Calculated properties

r2SCAN+U gives Rb2Mn(SeO4)2·6H2O (P21/c) a computed energy gap of 3.02 eV.
HSE06 hybrid DFT gives rhombohedral C18H48Ge5 (R3, No. 146) a computed energy gap of 5.61 eV.
r2SCAN+rVV10 predicts that monoclinic InCsSe2 (C2/c, No. 15) has a computed energy gap of 2.21 eV. As measured, InCsSe2 (phase not stated) has a band gap of 2.81 eV.
HSE06 hybrid DFT predicts that monoclinic KLaC2O6 (C2/c, No. 15) has a computed energy gap of 6.21 eV.
HSE06 hybrid DFT gives NaPbFeO4 (Pmc21) a computed energy gap of 2.04 eV.
HSE06 hybrid DFT gives triclinic SnIn5Sb3Te (P1, No. 1) a computed energy gap of 0.31 eV.
r2SCAN meta-GGA gives trigonal Sn2NbTi3C2 (P3m1, No. 156) a computed energy gap of 0.00 eV.
r2SCAN+rVV10 predicts that orthorhombic SeF4 (P212121, No. 19) has a computed energy gap of 4.98 eV.
HSE06 hybrid DFT predicts that α-CuNa2P2O7 has a computed energy gap of 4.14 eV.
HSE06 hybrid DFT gives monoclinic Pt3PdSb2 (C2/m, No. 12) a computed energy gap of 0.00 eV.
r2SCAN+U predicts that trigonal PuPbCsI6 (P312, No. 149) has a computed energy gap of 1.79 eV.
HSE06 hybrid DFT predicts that triclinic C9H8O4 (P-1, No. 2) has a computed energy gap of 4.68 eV.
r2SCAN+rVV10 predicts that monoclinic NpTlRbTe3 (P21/m, No. 11) has a computed energy gap of 0.00 eV.
HSE06 hybrid DFT predicts that C12H12Cu2N8 (P21/c) has a computed energy gap of 2.97 eV.
HSE06 hybrid DFT predicts that monoclinic RaMnP2O8 (C2/m, No. 12) has a computed energy gap of 3.40 eV.
HSE06 hybrid DFT predicts that monoclinic HfPbRb2Te4 (P2/m, No. 10) has a computed energy gap of 0.90 eV.
r2SCAN meta-GGA predicts that tetragonal ZnRu2Hf3 (P4/mmm, No. 123) has a computed energy gap of 0.00 eV.
HSE06 hybrid DFT predicts that monoclinic Cd2CaTeO6 (P21/c, No. 14) has a computed energy gap of 3.45 eV.
HSE06 hybrid DFT gives orthorhombic Cu2CsBr2Cl (Cmcm, No. 63) a computed energy gap of 3.28 eV.
HSE06 hybrid DFT predicts that cubic CaSi2 (P4332, No. 212) has a computed energy gap of 0.00 eV. Experimentally, CaSi2 (Cc type, tetragonal) has a band gap of 0 eV (a metal, no gap).
HSE06 hybrid DFT gives monoclinic TiCoBa2O6 (C2/m, No. 12) a computed energy gap of 2.03 eV.
HSE06 hybrid DFT gives monoclinic EuP5O14 (P21/c, No. 14) a computed energy gap of 3.44 eV.
HSE06 hybrid DFT predicts that triclinic C14H32Br6P2Se (P-1, No. 2) has a computed energy gap of 3.14 eV.
r2SCAN meta-GGA gives trigonal RhNaSe2 (P-3m1, No. 164) a computed energy gap of 0.90 eV.